Calculated properties

crystal & space group & case & theory & remark & result \\
\hline
(0001) face of 4H-SiC with one hydrogen atom bonded to every surface silicon atom & - & etch step (*C)3Si• + C2F6(g) → (*C)3SiF + CF3(CF2)(g) (the dangling bond taking F from C2F6), 0.98 nm² surface cell & r2SCAN+rVV10 & on the hexagonally stacked one of this polytype's two terraces; charges from the smooth valence density & transition-state Bader charge q of the reacting silicon atom 2.41 e; transition-state Bader charge q of the reacting fluorine atom -0.63 e; transition-state Bader charge q of the reacting carbon atom 1.62 e \\
Ru (elemental ruthenium) & No. 194 & N–vacancy complex (N$_\text{i}$–V$_\text{Ru}$) & PBEsol & not checked against measurements & relative formation energy of N (most stable site = 0) 1.72 eV \\
uncharged 180° domain wall in a CuInP2S6-type monolayer of CuSbP2S6 & - & started between two rows of mobile ions, two walls per 4 cells & r2SCAN+rVV10 & not checked against measurements; the wall may be at a saddle, and functionals differ widely & domain wall energy (negative if stripe domains are favored) -1.71 meV/Å; DW width, steepest-gradient estimate between rows 5.6 angstrom; maximum polar displacement within a domain as a fraction of the single-domain value 0.98 \\
AlN (aluminium nitride) & - & Be–vacancy complex (Be$_\text{Al}$–V$_\text{N}$), M$_{tot}$ = 0 μ_B at q = 0, M$_{tot}$ = 1 μ_B at q = -1 & DD-r2SCAN & from an extrapolated curve; such barriers missed their lab check, and real ones can be far lower & classical electron capture barrier at charge 0 from the configuration coordinate diagram 0.01 eV \\